DFT results

In₃BN₃Sb (P3m1)
functional: HSE06 hybrid DFT
remark: doubtful: it includes the strain energy of another functional's geometry
E_form: 0.26 eV per atom

sodium tetrathiotantalate (I4̄2m)
functional: SCAN
remark: doubtful: it includes the strain energy of another functional's geometry
E_form: -1.31 eV per atom

TaCuAl (Imma)
functional: MACE-MPA-0 (machine-learned potential)
E_form: -0.29 eV per atom

Bi2SnO5 (Cmc21)
functional: MACE-MPA-0 (machine-learned potential)
E_form: -1.49 eV per atom

RuRhCo2Al4 (I4/mmm)
functional: SevenNet-l3i5 (machine-learned potential)
E_form: -0.77 eV per atom

Nb2RuIrO8 (Imm2)
functional: LAK
remark: doubtful: it includes the strain energy of another functional's geometry
E_form: -2.07 eV per atom

Na4UO5 (I4/m)
functional: r2SCAN meta-GGA
E_form: -2.53 eV per atom
experiment: formation enthalpy -2457 kJ/mol, or -2.5465 eV/atom (298.15 K)

Ca₄Rh₂Au₂CN (I4/mmm)
functional: r2SCAN+SOC
remark: doubtful: it includes the strain energy of another functional's geometry
E_form: -0.68 eV per atom

cubic barium ruthenium trioxide
functional: MS-B86bl
E_form: -1.66 eV per atom

CuHg₂GaTe₄ (I4̄2m)
functional: PET-OMat-S (machine-learned potential)
E_form: -0.21 eV per atom

Mg₂V₃O₈ (C2/m)
functional: vdW-DF2
remark: doubtful: it includes the strain energy of another functional's geometry
E_form: -2.82 eV per atom

Mo₄SiGe (Pmc2₁)
functional: BEEF-vdW
E_form: -0.02 eV per atom